Simulation summary

The band of the Si-O stretch of OH bonded to Si (mixed with the bend of OH bonded to Si; motion of the slab's own bonds; the lower in wavenumber of 2 such; 2 modes per cell) at the reacting site before the step O-SiMe3* + SiH2Cl2 → O-SiH2Cl* + SiMe3Cl (earlier: SiMe3(NMe2) binds at O-H and loses NMe2 as HNMe2) on (101)-oriented alpha-cristobalite SiO₂ with 4.9 Q3 Si-OH surface sites per nm² (computational cell 1.6 nm² in area) was studied in r2SCAN+rVV10 (remark: not checked against measurements), where its infrared intensity (per cell, field normal to the surface) equals 200 km/mol.
Within r2SCAN+rVV10, the band of the Si-O stretch of OH bonded to Si (one mode per cell) on OH/Si(111) at 1 ML coverage (one OH atop each surface Si) (computational cell 1.2 nm² in area) (remark: not checked against measurements; an idealized termination) is found to have an infrared intensity (per cell, field normal to the surface) of 350 km/mol.
The band of the symmetric Si-C stretch of CH3 bonded to Si (one mode per cell) at the reacting site after the step SiMe3(NMe2) → SiMe3* + NMe2* on bare β-Si3N4(0001) (1.5 nm² cell) was studied in DFT-PBEsol (remark: not checked against measurements; the product may have lower forms), where its infrared intensity (per cell, field normal to the surface) equals 0.1 km/mol.